{"compound": "rhombohedral Nb2Ta2C3", "space_group": "R3m, rhombohedral", "method": "GGA-PBEsol", "remark": "without LO-TO splitting", "ω_max(Γ) [cm⁻¹]": 697}
{"compound": "monoclinic Mo2HfO8", "space_group": "C2/c, monoclinic", "system": "+2% biaxial strain in the (001) plane", "method": "GGA-PBEsol", "remark": "without LO-TO splitting", "ω_max(Γ) [cm⁻¹]": 1005}